First-principles data

low-density amorphous InGaZnO4 (5.53 g/cm³), O atom (bonded to 1 In, 1 Ga and 1 Zn; 3.68 Å from the defect) at an O vacancy (charge 0; the missing O was bonded to 1 In, 1 Ga and 1 Zn; nearest metals Zn at 1.4 Å, Ga at 1.7 Å, In at 1.9 Å, Zn at 2.8 Å and Zn at 3.4 Å) / HSE06 on r2SCAN geometries (remark: such values missed their lab check; a learned potential made the glass) / quadrupole coupling C_Q of ¹⁷O: 4.26 MHz